Computed values

Q: What does HSE give for cubic AlCaBr<sub>6</sub> (No. 225)?
A: The theoretical VBM–CBM gap is 0.00 eV.